Compound  Symmetry  System  Theory  net magnetic moment μ [Bohr magnetons per atom]
VF2  P42/mnm  (001) surface, 6.6 Å film  PBE  1.0
Fe2CuPdN  #123  -  PBEsol  1.1
BiVN2F2  Cmmm  (010) surface, 7.5 Å film  LDA  0.0
YMnAl  -  (100) film, about 10 Å thick (on the ordered crystal's own axes)  r2SCAN  1.2